First-principles data

We ran PET-MAD-S 1.6+D3(BJ) (machine-learned potential) on the (111) surface plane of vacancy-ordered double perovskite SnCs$_2$Br$_6$ (Fm$\bar{3}$m) (film thickness 12.5 Å) and found that its surface energy is 0.2 J/m².